hydroxylated monoclinic HfO2(-111), with 2.3 terminal OH, 2.3 bridging OH and 2.3 H2O per nm², recoil ejection of OH from the surface, kick along the outward normal to the group OH as a whole, which has 1 O-Hf bond to the surface and whose O lies 0.56 Å below the highest atom, 1.31 nm² cell at 0 K | r2SCAN+rVV10 on r2SCAN geometries (remark: not checked against measurements) | energy required to fully detach neutral OH without re-optimisation of either fragment 6.13 eV
H-covered Si(110) (one H on each first-layer Si) after incorporating 2.4 HF units per nm² of surface, recoil ejection of SiF3 from the surface, kick along the outward normal to the group SiF3 as a whole, which has 1 Si-Si bond to the surface and whose Si lies 0.95 Å below the highest atom, 1.25 nm² cell at 0 K | PBEsol on r2SCAN geometries (remark: the same calculation in r2SCAN missed its lab check on differences between elements' cohesive energies) | energy required to fully detach neutral SiF3 without re-optimisation of either fragment 3.20 eV
S-modified Cu(111) (9.1 S nm⁻² added to the bare surface), recoil ejection of S from the surface, kick along the outward normal to the S atom, which has 3 S-Cu bonds to the surface and is outermost, 0.66 nm² cell at 0 K | RPBE on r2SCAN geometries (remark: the same calculation in r2SCAN missed its lab check on differences between elements' cohesive energies) | vertical dissociation energy for removing a neutral sulfur atom at fixed geometry 5.32 eV
a-InGaZnO4 dosed with 0.9 HCl per nm², starting from the bare surface, recoil ejection of Cl from the surface, kick along the outward normal to the Cl atom, which has 2 Cl-Zn bonds to the surface and is outermost, 1.16 nm² cell at 0 K | r2SCAN+rVV10 on r2SCAN geometries (remark: not checked against measurements; not converged with the k-mesh; a learned potential made the glass) | vertical dissociation energy for removing a neutral chlorine atom at fixed geometry 4.77 eV
GaN(0001) with 0.75 ML NH2 and 0.25 ML NH3 on top Ga sites, recoil ejection of NH3 from the surface, kick along the outward normal to the group NH3 as a whole, which has 1 N-Ga bond to the surface and whose N lies 0.55 Å below the highest atom, 1.05 nm² cell at 0 K | HSE06 on r2SCAN geometries (remark: not checked against measurements) | energy required to fully detach neutral NH3 without re-optimisation of either fragment 2.19 eV
(001) surface of monoclinic ZrO2, bare and reconstructed, recoil ejection of O from the surface, kick along the outward normal to the O atom, which has 2 O-Zr bonds to the surface and is outermost, 1.07 nm² cell at 0 K | HSE06 on r2SCAN geometries (remark: not checked against measurements) | vertical dissociation energy for removing a neutral oxygen atom at fixed geometry 9.13 eV
β-Si3N4(0001) bearing 6.0 NH2/nm² and 6.0 NH/nm², then modified with 1.3 added HF/nm², recoil ejection of HF from the surface, kick along the outward normal to the group HF as a whole, which has no covalent bonds to the surface and whose F lies 0.94 Å below the highest atom, 1.50 nm² cell at 0 K | r²SCAN (remark: not checked against measurements) | energy required to fully detach neutral HF without re-optimisation of either fragment 1.50 eV
initially bare cubic TaN(100), then modified (N replaced by 3 Cl: 2.6 per nm²), recoil ejection of Cl from the surface, kick along the outward normal to the Cl atom, which has 1 Cl-Ta bond to the surface and is outermost, 0.77 nm² cell at 0 K | r2SCAN+rVV10 on r2SCAN geometries (remark: not checked against measurements; may be of another electronic state than r2SCAN's; r2SCAN probably overstates the slab's magnetism) | vertical dissociation energy for removing a neutral chlorine atom at fixed geometry 4.66 eV
O-substituted TiN(100) (1.4 O per nm² on N sites), initially bare, recoil ejection of O from the surface, kick along the outward normal to the O atom, which has 5 O-Ti bonds to the surface and lies 0.14 Å below the highest atom, 0.71 nm² cell at 0 K | RPBE on r2SCAN geometries (remark: not checked against measurements) | vertical dissociation energy for removing a neutral oxygen atom at fixed geometry 7.25 eV
Cl-modified Ru(0001) (5.3 Cl nm⁻² added to the bare surface), recoil ejection of RuCl from the surface, kick along the outward normal to the group fragment of 1 Ru and 1 Cl as a whole with ligands that it shared with its neighbours, which has 9 Ru-Ru and 2 Cl-Ru bonds to the surface and whose Ru lies 1.96 Å below the highest atom, 0.76 nm² cell at 0 K | RPBE on r2SCAN geometries (remark: the same calculation in r2SCAN missed its lab check on differences between elements' cohesive energies) | frozen-atom removal energy (to take neutral fragment of 1 Ru and 1 Cl far away with every atom frozen) 7.37 eV
α-Al2O3(0001), initially bare, with O replaced by 2 F at 0.7 per nm², recoil ejection of F from the surface, kick along the outward normal to the F atom, which has 3 F-Al bonds to the surface and lies 2.33 Å below the highest atom, 1.37 nm² cell at 0 K | RPBE on r2SCAN geometries (remark: not checked against measurements) | vertical dissociation energy for removing a neutral fluorine atom at fixed geometry 7.09 eV
F-modified Al(100) (9.4 F nm⁻² added to the bare surface), recoil ejection of AlF from the surface, kick along the outward normal to the group AlF as a whole, which has 4 Al-F bonds to the surface and whose Al lies 2.09 Å below the highest atom, 1.27 nm² cell at 0 K | r2SCAN+rVV10 on r2SCAN geometries (remark: the same calculation in r2SCAN missed its lab check on differences between elements' cohesive energies) | energy required to fully detach neutral AlF without re-optimisation of either fragment 7.57 eV
fluorinated bixbyite In2O3(111), with 10.1 F per nm², recoil ejection of InF from the surface, kick along the outward normal to the group InF as a whole with ligands that it shared with its neighbours, which has 2 In-O, 3 In-F and 1 F-In bonds to the surface and whose In lies 1.32 Å below the highest atom, 1.78 nm² cell at 0 K | RPBE on r2SCAN geometries (remark: not checked against measurements) | energy required to fully detach neutral InF without re-optimisation of either fragment 7.24 eV
bare (001)-oriented monoclinic WO3 surface, recoil ejection of WO from the surface, kick along the outward normal to the group WO as a whole, which has 5 W-O bonds to the surface and whose W lies 1.65 Å below the highest atom, 1.08 nm² cell at 0 K | r2SCAN+rVV10 on r2SCAN geometries (remark: not checked against measurements) | energy required to fully detach neutral WO without re-optimisation of either fragment 19.85 eV
clean Ge(100)-p(2×2) buckled-dimer surface after addition of 6.3 Cl atoms per nm², recoil ejection of Cl from the surface, kick along the outward normal to the Cl atom, which has 1 Cl-Ge bond to the surface and is outermost, 1.28 nm² cell at 0 K | PBEsol on r2SCAN geometries (remark: the same calculation in r2SCAN missed its lab check on differences between elements' cohesive energies) | vertical dissociation energy for removing a neutral chlorine atom at fixed geometry 3.77 eV
F-modified Mo(100) (5.1 F nm⁻² added to the bare surface), recoil ejection of F from the surface, kick along the outward normal to the F atom, which has 2 F-Mo bonds to the surface and is outermost, 0.79 nm² cell at 0 K | RPBE on r2SCAN geometries (remark: the same calculation in r2SCAN missed its lab check on differences between elements' cohesive energies) | vertical dissociation energy for removing a neutral fluorine atom at fixed geometry 5.24 eV